Computed values

Compound & Symmetry & Case & Theory & Remark & Result \\
\hline
tetragonal Fe₂CoB₂ & No. 127 & (101) facet, film 5.0 angstroms in thickness & r2SCAN meta-GGA & doubtful & vacuum work function 4.41 eV \\
hexagonal CoAl₃ & No. 194 & (0001) facet, film 15.0 angstroms in thickness & DFT (PBEsol) & - & vacuum work function 3.72 eV \\
tetragonal Pd₄Ag₃Ga & No. 139 & (100) facet, film 8.3 angstroms in thickness & DFT (PBEsol) & - & computed band gap 0.00 eV \\
trigonal Cs₂LiIrBr₆ & No. 164 & - & TASK & doubtful & conduction-band effective mass 1.82 m₀ \\